DFT results

We ran r²SCAN+rVV10 with HSE06 band edges on the CaF₂(110)/CaCN₂(01-12) heterojunction and found that its valence band offset (film relative to the substrate) is -4.78 eV and its conduction band offset (film relative to the substrate) is -0.143 eV. We ran r²SCAN+rVV10 on Cmcm YSi(010) on P42/mnm GeO2(100) and found that its shortest interatomic distance across the interface is 2.23 angstrom and its interfacial dipole is -2.80 eV. When LiBr(100) on top of RbLaO₂(10-14) is calculated with r²SCAN+rVV10, the interfacial work of separation is 0.673 J m-2, the shortest interatomic distance across the interface is 1.89 angstrom and the interfacial dipole is 2.45 eV. We ran r²SCAN+rVV10 on BaCu₂O₂(101) on top of SrCu₂O₂(101), fit 2 and found that its interfacial work of separation is 2.19 J m-2, its shortest interatomic distance across the interface is 1.82 angstrom and its interfacial dipole is -0.424 eV. When hexagonal ScNi₆In₆ [P6/mmm] is calculated with DFT (r2SCAN) (remark: the crystal is unstable), the energy liberated by reaction with solid Al is 1.55 eV per Al atom. We ran r²SCAN+rVV10 with HSE06 band edges on Fm-3m BaF2(111) on R-3m Bi2GeTe4(0001) and found that its valence band offset (film relative to the substrate) is -3.89 eV and its conduction band offset (film relative to the substrate) is 4.61 eV. We ran r²SCAN+rVV10 with HSE06 band edges on the Na₂O(111)/Th₃N₄(0001) heterojunction and found that its valence band offset (film relative to the substrate) is -1.78 eV and its conduction band offset (film relative to the substrate) is -0.421 eV. We ran r²SCAN+rVV10 with HSE06 band edges on Fm-3m ScSb(100) on F-43m ZnS(100), fit 2 (remark: this method failed a lab check: a barrier's change between two metals on one substrate) and found that its barrier height Φ_Bn is 1.73 eV and its barrier height Φ_Bp is 1.68 eV. When the BaSiF₆(10-10)/monoclinic HfZrO₄(001) [ferroelectric hafnia (100)] heterojunction is calculated with r²SCAN+rVV10 with HSE06 band edges, the valence band offset (film relative to the substrate) is -2.73 eV and the conduction band offset (film relative to the substrate) is 1.87 eV. We ran HSE06 + SOC on the interface of InGaAs (In content 87.5%) with AlAsSb (Sb content 31.25%), coherently strained to (001)-oriented In₀.₃₇₅Al₀.₆₂₅As and found that its conduction band offset (second layer relative to the first layer) is 0.944 eV, its valence band offset (first layer relative to the second layer) is 0.278 eV, its calculated energy gap of the first layer is 0.376 eV and its calculated energy gap of the second layer is 1.60 eV. We ran DFT (r2SCAN) on Mo2NiB2 [Immm] and found that its net spin moment is 0.0 μ_B/atom. When Fd-3m ZnGa2O4(110) on Fm-3m Rb2Se(110), fit 2 is calculated with r²SCAN+rVV10 with HSE06 band edges, the valence band offset (film relative to the substrate) is -2.09 eV and the conduction band offset (film relative to the substrate) is -0.303 eV. When the NiB(111)/hexagonal GaN(10-10) interface is calculated with r²SCAN+rVV10 with HSE06 band edges (remark: this method failed a lab check: a barrier's change between two metals on one substrate), the barrier height Φ_Bn is 1.25 eV and the barrier height Φ_Bp is 1.95 eV. When CaO₂H₂(0001) on top of WS₂(0001) is calculated with r²SCAN+rVV10, the interfacial work of separation is 0.245 J m-2, the shortest interatomic distance across the interface is 2.46 angstrom and the interfacial dipole is -0.136 eV. When ZrSSe on phosphorene is calculated with r²SCAN+rVV10 with HSE06 band edges, the conduction band offset (top layer relative to the bottom layer) is -1.04 eV. When R-3c Al2O3(01-12) on Pnma BaSi2O5(100) is calculated with r²SCAN+rVV10, the interfacial work of separation is 0.771 J m-2, the shortest interatomic distance across the interface is 1.88 angstrom and the interfacial dipole is 3.30 eV. When hexagonal Co(0001) on top of c-BN(111)B is calculated with r²SCAN+rVV10, the shortest interatomic distance across the interface is 2.02 angstrom and the interfacial dipole is 0.628 eV. We ran r²SCAN+rVV10 on SnO(001) on top of SrHfO₃(010) and found that its interfacial work of separation is 0.440 J m-2, its shortest interatomic distance across the interface is 3.18 angstrom and its interfacial dipole is 0.0348 eV. We ran r²SCAN+rVV10 on Pm-3m CoAl(110) on Fm-3m CaO(100) and found that its shortest interatomic distance across the interface is 1.92 angstrom and its interfacial dipole is 2.62 eV. We ran r²SCAN+rVV10 on SrF₂(111) on top of V₂O₅(001) and found that its interfacial work of separation is 0.217 J m-2, its shortest interatomic distance across the interface is 2.71 angstrom and its interfacial dipole is 0.268 eV. We ran r²SCAN+rVV10 on HfRu(100) on top of AuSn₄(010) and found that its interfacial work of separation is 3.07 J m-2, its shortest interatomic distance across the interface is 2.72 angstrom and its ΔΦ (film relative to the substrate) is -0.287 eV. When CaMoO₄(001) on top of Y₂MoO₆(010) is calculated with r²SCAN+rVV10, the interfacial work of separation is 1.76 J m-2, the shortest interatomic distance across the interface is 2.31 angstrom and the interfacial dipole is -0.185 eV. When Fm-3m Mg2Si(110) on F-43m BN(110) is calculated with r²SCAN+rVV10, the interfacial work of separation is 0.796 J m-2, the shortest interatomic distance across the interface is 2.14 angstrom and the interfacial dipole is -1.13 eV. When SrNiTeO6 [P312] is calculated with r²SCAN+rVV10, the bulk modulus B is 116 GPa.